rutile-type chromium dioxide / SOGGA (remark: not the ground state) / net spin moment 0.0 μ_B/atom; vs observed: saturation moment per atom = 0.69 μB (0 K)
MnNi5 (Cmmm), applied [100]–[010] shear of +2.25% / HSE06 / net spin moment 1.3 μ_B/atom